Crystal, Space group, Case, Method, Remark, Result
Ti4Al2CN, P-3m1, -, GGA-PBEsol, -, density of electronic states g(E) within roughly 0.2 eV on either side of the Fermi level 0.449 states/eV per atom
fluorite-type cobalt disilicide, Fm-3m, "[001] axis strained by +1.5%, remaining dimensions unchanged", WC, -, density of electronic states g(E) within roughly 0.2 eV on either side of the Fermi level 0.343 states/eV per atom; Fermi-surface average of vF 7.457 10⁵ m/s
TaVC2, P-6m2, at the lattice parameters of TaNbC2, GGA-PBE, -, density of electronic states g(E) within roughly 0.2 eV on either side of the Fermi level 0.692 states/eV per atom; Fermi-surface average of vF 2.743 10⁵ m/s; spin polarisation of the electronic states near the Fermi level 6.83 %; maximum atom-resolved spin moment 1.063 Bohr magnetons
PdF3 (palladium trifluoride), R-3c, -, GGA-PBEsol, -, density of electronic states g(E) within roughly 0.2 eV on either side of the Fermi level 0.701 states/eV per atom
SrZn2Sb2, P-3m1, -, GGA-PBE, doubtful, density of electronic states g(E) within roughly 0.2 eV on either side of the Fermi level 0.041 states/eV per atom
SrPd2Ge2, I4/mmm, -, r²SCAN, -, density of electronic states g(E) within roughly 0.2 eV on either side of the Fermi level 0.525 states/eV per atom
VWCS, R3m, -, GGA-PBEsol, -, density of electronic states g(E) within roughly 0.2 eV on either side of the Fermi level 0.746 states/eV per atom; Fermi-surface average of vF 3.776 10⁵ m/s; arithmetic mean of the Voigt and Reuss shear moduli 89.23 GPa; Hill-averaged Young's modulus 235.2 GPa; C11 347.6 GPa; C12 90.66 GPa
full-Heusler LiPd2Ge, -, -2% strain applied along the [001] axis, PBE+SOC, -, density of electronic states g(E) within roughly 0.2 eV on either side of the Fermi level 0.439 states/eV per atom; Fermi-surface average of vF 7.155 10⁵ m/s